| compound | symmetry | case | theory | average DOS within approximately ±0.2 eV of the Fermi level [states/eV per atom] |
|---|---|---|---|---|
| LaCoGaSi | Cmcm | on the lattice of LaPtGaSi | r2SCAN meta-GGA | 0.850 |